{"compound": "am-SiO2 with a surface OH concentration of 4.1 per nm²", "system": "N atom (in a molecule with no bond to the surface; bonded to H, C and Si; accepting an H bond from O) of intact adsorbed SiH2(NHtBu)2, adsorbate coverage of 0.69 per nm²", "method": "r2SCAN ΔSCF on r2SCAN+rVV10 geometries", "remark": "its lab check passed, but had no case like this; one small patch, and a learned potential made the glass; the surface is metastable, as it has a lower form", "N 1s binding energy (referenced to the vacuum level of the adsorbate-free surface, calibrated to one measured line) [eV]": 403.95}
{"compound": "bare β-Si3N4(0001)", "system": "surface N atom (bonded to 2 Si, and to Hf of the adsorbate; 0.3 Å below the adsorbate-free surface's top heavy atom) beside the adsorbed product of the step Hf(NEtMe)4 → Hf(NEtMe)3* + NEtMe*, coverage 0.67 per nm²", "method": "r2SCAN ΔSCF on r2SCAN+rVV10 geometries", "remark": "its lab check passed, but had no case like this; the surface is metastable, as it has a lower form; the product may have lower forms", "N 1s binding energy (referenced to the vacuum level of the adsorbate-free surface, calibrated to one measured line) [eV]": 402.93, "N 1s binding energy shift relative to the substrate peak [eV]": 0.29, "initial-state term of ΔEB(N 1s) relative to the substrate line [eV]": 0.63, "core-hole screening contribution to the N 1s BE shift relative to the substrate signal [eV]": -0.34}
{"compound": "AlN(10-10), with one F on each top Al and one H on each top N", "method": "HSE06 ΔSCF on r2SCAN+rVV10 geometries", "remark": "its lab check passed, but had no case like this", "EB(N 1s) (interior site ~6 Å deep, E_vac = 0, calibrated to one experimental line) [eV]": 403.57}